Simulation summary

We ran r²SCAN on an O atom (neighbours Ga at 1.86 Å (which has 5 O), Zn at 1.97 Å (4 O), Zn at 1.99 Å (4 O), Zn at 2.28 Å (3 O); 2.77 Å from the defect) at interstitial H (charge -1; as H on metal; nearest metals Zn at 1.6 Å, Ga at 2.9 Å, Zn at 3.0 Å, Zn at 3.2 Å and Ga at 3.4 Å) in amorphous oxide of Ga and Zn in the atomic ratio 1:2 (remark: not checked against measurements; a learned potential made the glass; usually not the lowest form at this charge; without the cell's charged background, about 0.2 eV higher per unit of positive charge; with the core hole its sign may differ) and found that its initial-state O 1s core-level binding energy shift relative to the O average in the defect-free film is -0.06 eV and its initial-state O 1s core-level binding energy shift relative to the same atom in the defect-free structure is -0.60 eV. When the etch step (*Si)Si(OH)3 + H2O(g) + H2O(g) → *SiH + H2O(g) + Si(OH)4(g) (H2O breaking the last Si-Si back bond, with a second H2O as the proton's relay; once the site has reacted with 2 H2O) on (2×1) Si(100) with H on every dimer atom, one each (lateral cell area of 1.18 nm²) is calculated with HSE06-D3(BJ)//r²SCAN+rVV10 (remark: not checked against measurements), the ΔE_co-ads of the two molecules prior to reaction (negative means binding) is -0.98 eV, the reaction energy at infinite separation of both reactants and products is -0.88 eV, the final-state energy before desorption, relative to the separated reactants is -1.66 eV and the total desorption energy of both gaseous products is 0.78 eV. We ran RPBE//rev-vdW-DF2 on CH3OH* dissociation into CH3* and OH* on F-precovered Ir(211) (12.8 F/nm²) (simulation cell of 1.09 nm² in the surface plane) (remark: the barrier may be far too high, as the path may not begin at the reactant's lowest pose; any barrier to entering the layer is left out) and found that its transition-state energy relative to the gas-phase reactant is 1.27 eV. We ran ωB97X-D3(BJ) on the post-reactive complex for Ta(CH3O)5 + Si2H6 → Ta(CH3O)4(SiH3) + SiH3OCH3 (silylation, gas phase) (spin singlet) and found that its r_Si–O (bond formed during the reaction) is 1.75 angstrom and its Si-O Mayer bond order (bond formed by the reaction) is 0.75. We ran HSE on a pair made of F incorporated on the C sublattice and Sc incorporated on the Si sublattice in 4H-silicon carbide (4H polytype, charge +1, spin 1/2, on the hexagonal site of C and the quasi-cubic site of Si, about Cs symmetry, nucleus: Si with 3 C at 1.85 to 1.86 Å, with the most spin) (remark: the isotropic part lacks core polarization) and found that its Si-29 contact hyperfine constant is -197 MHz and its b(²⁹Si) (A∥ = a + 2b) is -59.3 MHz. When the bond-breaking step HCOOH* → CHOH* + oxygen adatom on molybdenum (110) with a preadsorbed PF3 density of 3.6 nm⁻² (simulation cell of 1.12 nm² in the surface plane) is calculated with harmonic transition-state theory on optB88-vdW//rev-vdW-DF2 (remark: the same calculation in rev-vdW-DF2 missed its lab check on clean surfaces' barriers; any barrier to entering the layer is left out), the log10(reaction probability per collision from the gas) at 300 °C, site blocking by the layer ignored is 0.0. We ran r²SCAN on r²SCAN+rVV10 geometries on an In atom (bonded to 3 Cl) of intact adsorbed InCl3 on bare (100) face of TiN (adsorbed at an areal density of 0.86/nm²) (remark: partly dissociated, with a bond stretched by over 18%) and found that its ground-state Bader charge of In is 0.72 e. We ran RPBE at r²SCAN's lattice on a pair made of Al incorporated on the Ge sublattice and N incorporated on the O sublattice in alpha-quartz germanium dioxide (P3_121, no. 152) (charge +1, C1 symmetry, local vibrational mode: the highest of 5 found about its light atoms, mainly a stretch of O-N) (remark: its lab check passed, but had no case like this) and found that its harmonic wavenumber is 1129 cm⁻¹. We ran PBE0-D3(BJ)//ωB97X-D3(BJ) on the gas-phase ligand exchange TaH3Cp2 + AlCl3 → TaH2Cp2Cl + AlHCl2 (remark: not checked against measurements) and found that its molar reaction enthalpy Δ_rH at T = 298 K is 60.5 kJ mol⁻¹. When interstitial O diffusion in Al1 N1 Ti2 (P6_3/mmc, no. 194) (along the fastest diffusion direction, in the (001) plane) is calculated with r²SCAN + harmonic transition-state theory (remark: not checked against measurements; one saddle of the network is mostly a move of host atoms, with an assumed prefactor), the base-10 logarithm of the diffusivity D (m²/s) at 100 °C is -28.7, the base-10 logarithm of the diffusivity D (m²/s) at 400 °C is -18.5, the base-10 logarithm of the diffusivity D (m²/s) at 800 °C is -13.7, the apparent activation energy of the diffusion coefficient at 400 °C is 1.69 eV and the log10 D_0 (D_0 in m²/s, T = 400 °C) is -5.8. When gaseous Pd(allyl) (name: (allyl)palladium) is calculated with binary-encounter-Bethe (BEB) theory on G0W0 levels//ωB97X-D3(BJ) (remark: not checked against measurements), the electron collisional ionisation rate coefficient in a Maxwellian plasma with kT_e = 2 eV is 1.4e-15 m³/s, the electron collisional ionisation rate coefficient in a Maxwellian plasma with kT_e = 3 eV is 7.3e-15 m³/s, the electron collisional ionisation rate coefficient in a Maxwellian plasma with kT_e = 5 eV is 3.4e-14 m³/s and the electron collisional ionisation rate coefficient in a Maxwellian plasma with kT_e = 10 eV is 1.4e-13 m³/s. When carbon-doped GaP (F-43m) with a dopant concentration of 7.7×10²⁰ atoms/cm³ (3.12% of the phosphorus replaced) (neutral dopants on a regular lattice, r2SCAN cell of the dopant-free crystal, SOC off) is calculated with r²SCAN (remark: the same calculation in HSE06 missed its lab check), the optical effective mass of holes m*_opt is 0.467 m_e and the unscreened free-carrier plasma energy is 1.51 eV.